| crystal | symmetry | theory | distance to the next valence band [eV] |
|---|---|---|---|
| orthorhombic Na4H2O | #55 | DFT-r2SCAN | 0.00 |
| NaLa3SiS7 | P63 | DFT-r2SCAN | 0.00 |
| monoclinic BOF | #8 | r2SCAN+rVV10 | 0.51 |
| triclinic C22H34Al2N2 | #2 | r2SCAN+rVV10 | 0.00 |
| cubic Sr2CoTaO6 | #225 | r2SCAN+U | 0.00 |
| monoclinic C6H6N2O2 | #14 | r2SCAN+rVV10 | 0.14 |
| monoclinic BSF | #11 | r2SCAN+rVV10 | 0.18 |
| triclinic K2BaBr6 | #2 | r2SCAN+rVV10 | 0.11 |
| triclinic C16H12O | #2 | r2SCAN+rVV10 | 0.06 |
| C6H14Cl4N4 | Pnnm | r2SCAN+rVV10 | 0.00 |
| rhombohedral KPaS3 | #148 | r2SCAN+rVV10 | 0.35 |
| ThTa2O7 | C2/m | DFT-r2SCAN | 0.26 |